DFT results

At the DFT-r2SCAN level, chalcopyrite CuBSe2 (I-42d) (+3% uniaxial strain along [110]) shows a lowest optical phonon at the zone centre (negative if imaginary) of 72.05 cm⁻¹, a mean electronic relative permittivity of 8.807 and a long-wavelength refractive index (mean over directions) of 2.968.

According to DFT-HSE06, MoN (P63/mmc) (+1.2% biaxial strain in the (11-20) plane) has a lowest optical phonon at the zone centre (negative if imaginary) of 113.5 cm⁻¹.

At the HSE06+BSE level, Al2 O6 W1 (P3̄1m, #162) (at 10 GPa) shows a binding energy of the lowest direct exciton of 0.989 eV, an energy of the lowest bright exciton of 3.610 eV and a refractive index at 589 nm with excitons of 2.306.

At the DFT-PBEsol level, Ba2ZrTiN4 (P4mm) (-1.2% biaxial strain in the (001) plane) shows an energy relative to the unstrained cell of 3.335 meV/atom and a mean in-plane stress, positive in tension of -2.607 GPa.